DFT results

formula; case; method; remark; result
the aqueous cleavage of the Si-N bond of SiF3-NHCH3 (a cluster model of SiCN) by water (helped by H3PO4); 3 further explicit waters, etchant at 1 mol/L, associative path; r2SCAN-D4/SMD//B3LYP-D4; "this method missed its lab check; ωB97M-V's Si-N barriers are far below those from measured etch rates"; "Δ‡G at 25 °C (greatest increase from the reactants or any preceding local minimum) 54.3 kJ/mol; per-bond log10 TST rate (rate in s⁻¹) for 1 M etchant at T = 25 °C 3.3"
H3PO4-mediated In–N bond scission in the InN model cluster In(OH)F(H2O)-NHIn(OH)2(H2O) in water; 3 additional explicit water molecules, 1 M etchant, alternative to the lowest pathway found, incoming group binds to the metal first; r2SCAN-D4/SMD//B3LYP-D4; "this method missed its lab check; the metal has fewer neighbors than in many solids, so may react far more easily than its film; the metal may hold too few waters; ωB97M-V's barriers on metals are below measured ones; forms with a further bridge, which can be much lower, were left out"; Δ‡G at 25 °C (greatest increase from the reactants or any preceding local minimum) 73.2 kJ/mol
bond-cleaving attack of HF, accompanied by H3PO4, on the Si–N bond of the Si3N4 cluster model Si(NH2)F2-NHSiH3 in water; 1 M pre-complexed etchant, +3 explicit H2O, associative route, alternative to the lowest route found; LC-ωPBE-D3(BJ)/SMD//B3LYP-D4; "this method missed its lab check; ωB97M-V's Si-N barriers are far below those from measured etch rates"; Δ‡G at 25 °C (greatest increase from the reactants or any preceding local minimum) 89.0 kJ/mol
Si-Si scission by F⁻(aq) (Si model cluster: SiF3-Si(OH)3); 3 added explicit waters, c(etchant) = 1 mol/L, associative path instead of the lowest path located; PBE0-D3(BJ)/SMD//B3LYP-D4; "this method missed its lab check; rough, as a constrained structure stands in for a saddle"; Δ‡G at 25 °C (greatest increase from the reactants or any preceding local minimum) 106.6 kJ/mol
the aqueous oxidation of the Si-H bond of Si(SiH3)2(OH)-H (a cluster model of silicon) by peracetic acid with HF; 3 further explicit waters, etchant at 1 mol/L, its parts already together, an alternative to the lowest path found, one-step oxidation; r2SCAN-D4/SMD//B3LYP-D4; this method missed its lab check; Δ‡G at 25 °C (greatest increase from the reactants or any preceding local minimum) 62.0 kJ/mol
Si–Si oxidation reaction between the ClO⁻ anion and the Si(SiH3)(OH)2–SiH3 molecular cluster model of silicon in water; concerted oxidation with 3 additional explicit waters, etchant concentration 1 mol L⁻¹; r2SCAN-D4/SMD//B3LYP-D4; "this method missed its lab check; only the oxidant's O transfer was searched, and its Cl transfer may be much faster"; "Δ‡G at 25 °C (greatest increase from the reactants or any preceding local minimum) 39.7 kJ/mol; per-bond log10 TST rate (rate in s⁻¹) for 1 M etchant at T = 25 °C 5.8"
Si–N bond-breaking reaction of Si(NHSiH3)2(NH2)-NH2 (a cluster representing silicon nitride) with F⁻ and NH4⁺ in water; 1 M pre-complexed etchant, +3 explicit H2O, associative route, alternative to the lowest route found; ωB97M-V/SMD//B3LYP-D4; "this method missed its lab check; ωB97M-V's Si-N barriers are far below those from measured etch rates"; Δ‡G at 25 °C (greatest increase from the reactants or any preceding local minimum) 44.1 kJ/mol
the aqueous cleavage of the Si-O bond of SiH2(GeH3)-OH (a cluster model of SiGe) by HF2⁻; 3 further explicit waters, etchant at 1 mol/L, associative path; r2SCAN-D4/SMD//B3LYP-D4; "this method missed its lab check; rough, as its top isn't a saddle"; "Δ‡G at 25 °C (greatest increase from the reactants or any preceding local minimum) 47.3 kJ/mol; per-bond log10 TST rate (rate in s⁻¹) for 1 M etchant at T = 25 °C 4.5"
the aqueous cleavage of the Ga-O bond of Ga(OH)2(H2O)-OGa(OH)2(H2O) (a cluster model of Ga2O3) by HO2⁻ (keeping its O-O bond); 3 further explicit waters, etchant at 1 mol/L, a path on which the metal first binds the new group; r2SCAN-D4/SMD//B3LYP-D4; "this method missed its lab check; the metal has fewer neighbors than in many solids, so may react far more easily than its film; the metal may hold too few waters; ωB97M-V's barriers on metals are below measured ones; forms with a further bridge, which can be much lower, were left out"; "Δ‡G at 25 °C (greatest increase from the reactants or any preceding local minimum) 35.2 kJ/mol; per-bond log10 TST rate (rate in s⁻¹) for 1 M etchant at T = 25 °C 6.6"
the aqueous cleavage of the Hf-O bond of Hf(OH)3-OAl(OH)2(H2O) (a cluster model of doped or mixed HfO2) by H2O2 (keeping its O-O bond); 3 further explicit waters, etchant at 1 mol/L, an alternative to the lowest path found, a path on which the metal first binds the new group; ωB97M-V/C-PCM//B3LYP-D4; "this method missed its lab check; the metal has fewer neighbors than in many solids, so may react far more easily than its film; the metal may hold too few waters; ωB97M-V's barriers on metals are below measured ones; forms with a further bridge, which can be much lower, were left out"; Δ‡G at 25 °C (greatest increase from the reactants or any preceding local minimum) 54.9 kJ/mol
Si-H oxidation in Si(OSiH3)(SiH3)2-H by aqueous ClO⁻ (Si native oxide cluster model); stepwise oxidation mechanism, 3 additional explicit waters, etchant concentration 1 mol/L; ωB97M-V/C-PCM//B3LYP-D4; "this method missed its lab check; only the oxidant's O transfer was searched, and its Cl transfer may be much faster"; "Δ‡G at 25 °C (greatest increase from the reactants or any preceding local minimum) 61.9 kJ/mol; per-bond log10 TST rate (rate in s⁻¹) for 1 M etchant at T = 25 °C 1.9"
cleavage of the Si–N bond of the silicon nitride cluster model Si(OH)3-NHSiH3 by H3PO4 in aqueous solution; extra explicit waters: 2, etchant: 1 M, mechanism: associative; ωB97M-V/C-PCM//B3LYP-D4; "this method missed its lab check; ωB97M-V's Si-N barriers are far below those from measured etch rates"; "Δ‡G at 25 °C (greatest increase from the reactants or any preceding local minimum) 35.3 kJ/mol; per-bond log10 TST rate (rate in s⁻¹) for 1 M etchant at T = 25 °C 6.6"
the aqueous cleavage of the Hf-O bond of Hf(OH)3-OAl(OH)2(H2O) (a cluster model of doped or mixed HfO2) by F⁻; 3 further explicit waters, etchant at 1 mol/L, a path on which the metal first binds the new group; LC-ωPBE-D3(BJ)/SMD//B3LYP-D4; "this method missed its lab check; the metal has fewer neighbors than in many solids, so may react far more easily than its film; the metal may hold too few waters; ωB97M-V's barriers on metals are below measured ones; forms with a further bridge, which can be much lower, were left out"; "Δ‡G at 25 °C (greatest increase from the reactants or any preceding local minimum) 54.1 kJ/mol; per-bond log10 TST rate (rate in s⁻¹) for 1 M etchant at T = 25 °C 3.3"
aqueous oxidation of the Si-Si bond of Si(OH)-Si at a corner of a ten-atom cage cut from silicon and capped with H, as on a (111) face (a cluster model of silicon) by peracetic acid with HF; 3 further explicit H2O molecules, [etchant] 1 M, preassociated, alternative path, one-step oxidation pathway; LC-ωPBE-D3(BJ)/SMD//B3LYP-D4; this method missed its lab check; Δ‡G at 25 °C (greatest increase from the reactants or any preceding local minimum) 111.1 kJ/mol
Hf–O bond cleavage in Hf(OH)3-OHf(OH)3 (a cluster model of HfO2) by OH⁻ in aqueous solution; 6 more waters included explicitly, 1 mol dm⁻³ etchant, proceeds by hydrolysis; r2SCAN-D4/SMD//B3LYP-D4; "this method missed its lab check; the metal has fewer neighbors than in many solids, so may react far more easily than its film; the metal may hold too few waters; ωB97M-V's barriers on metals are below measured ones; forms with a further bridge, which can be much lower, were left out"; "Δ‡G at 25 °C (greatest increase from the reactants or any preceding local minimum) 46.4 kJ/mol; per-bond log10 TST rate (rate in s⁻¹) for 1 M etchant at T = 25 °C 4.7"
H3PO4-mediated Si–O bond scission in the SiO2 model cluster Si(OH)3-OSi(OSiH3)3 in water; 3 added explicit waters, c(etchant) = 1 mol/L, associative path instead of the lowest path located; PBE0-D3(BJ)/SMD//B3LYP-D4; this method missed its lab check; Δ‡G at 25 °C (greatest increase from the reactants or any preceding local minimum) 63.9 kJ/mol
the aqueous cleavage of the In-N bond of [In(OH)3-NH2]⁻ (a cluster model of InN in an alkali) by H3PO4; 3 further explicit waters, etchant at 1 mol/L, a path on which the metal first binds the new group; PBE0-D3(BJ)/SMD//B3LYP-D4; "this method missed its lab check; the metal has fewer neighbors than in many solids, so may react far more easily than its film; the metal may hold too few waters; ωB97M-V's barriers on metals are below measured ones"; "ΔG‡ at 25 °C (maximum rise in G from the reactants or any prior on- or off-path minimum) 51.0 kJ/mol; per-bond log10 TST rate (rate in s⁻¹) for 1 M etchant at T = 25 °C 3.9"
the aqueous oxidation of the Ge-Si bond of GeH(SiH3)2-SiH3 (a cluster model of SiGe) by H2O2 with NH3; 3 further explicit waters, etchant at 1 mol/L, its parts already together, an alternative to the lowest path found, multistep oxidation; r2SCAN-D4/SMD//B3LYP-D4; "this method missed its lab check; ωB97M-V's barriers for Ge and SiGe are far above those from measured etch rates"; Δ‡G at 25 °C (greatest increase from the reactants or any preceding local minimum) 58.3 kJ/mol
the aqueous oxidation of the Si-Ge bond of SiF3-Ge(SiH3)3 (a cluster model of SiGe) by peracetic acid; 3 further explicit waters, etchant at 1 mol/L, an alternative to the lowest path found, multistep oxidation; PBE0-D3(BJ)/SMD//B3LYP-D4; "this method missed its lab check; ωB97M-V's barriers for Ge and SiGe are far above those from measured etch rates"; Δ‡G at 25 °C (greatest increase from the reactants or any preceding local minimum) 35.2 kJ/mol
the aqueous cleavage of the Si-Si bond of SiF-Si at a corner of a ten-atom cage cut from silicon and capped with H, as on a (111) face (a cluster model of silicon) by F⁻ with NH4⁺; 3 further explicit waters, etchant at 1 mol/L, its parts already together, associative path; ωB97M-V/C-PCM//B3LYP-D4; "this method missed its lab check; B3LYP-D4 and ωB97M-V disagree, so the saddle may be misplaced"; "Δ‡G at 25 °C (greatest increase from the reactants or any preceding local minimum) 76.7 kJ/mol; log10 of the pseudo-first-order Eyring rate constant per bond in s⁻¹ at 25 °C and 1 mol/L preassociated etchant -0.6"
NH4⁺-assisted Ge–Si cleavage by aqueous HF2⁻ in the GeH2(OH)-SiH3 model of SiGe; 1 M pre-complexed etchant, +3 explicit H2O, associative route, alternative to the lowest route found; ωB97M-V/SMD//B3LYP-D4; "this method missed its lab check; rough, as a constrained structure stands in for a saddle; ωB97M-V's barriers for Ge and SiGe are far above those from measured etch rates"; Δ‡G at 25 °C (greatest increase from the reactants or any preceding local minimum) 151.2 kJ/mol
aqueous-phase scission of the Si-N linkage of the cluster Si(NH2)2(OH)-NH2 (model for Si3N4) by HO2⁻, keeping the anion's O-O bond unbroken; 3 added explicit waters, c(etchant) = 1 mol/L, associative path instead of the lowest path located; PBE0-D3(BJ)/SMD//B3LYP-D4; "this method missed its lab check; ωB97M-V's Si-N barriers are far below those from measured etch rates"; Δ‡G at 25 °C (greatest increase from the reactants or any preceding local minimum) 42.6 kJ/mol
aqueous-phase oxidation of Zn(OH)(H2O)2-SH (a model cluster for ZnS) with H2O2 at the Zn-S bond; stepwise oxidation mechanism, 3 additional explicit waters, etchant concentration 1 mol/L; PBE0-D3(BJ)/SMD//B3LYP-D4; "this method missed its lab check; the metal has fewer neighbors than in many solids, so may react far more easily than its film; the metal may hold too few waters; ωB97M-V's barriers on metals are below measured ones"; "Δ‡G at 25 °C (greatest increase from the reactants or any preceding local minimum) 113.2 kJ/mol; per-bond log10 TST rate (rate in s⁻¹) for 1 M etchant at T = 25 °C -7.0"
Si–F bond cleavage in Si(OH)3-F via acid hydrolysis with H3O⁺ in water; no extra explicit H2O, [etchant] = 1 M, associative mechanism; ωB97M-V/C-PCM//B3LYP-D4; "this method missed its lab check; with so few waters the barrier may be far off"; "Δ‡G at 25 °C (greatest increase from the reactants or any preceding local minimum) 128.9 kJ/mol; per-bond log10 TST rate (rate in s⁻¹) for 1 M etchant at T = 25 °C -9.8"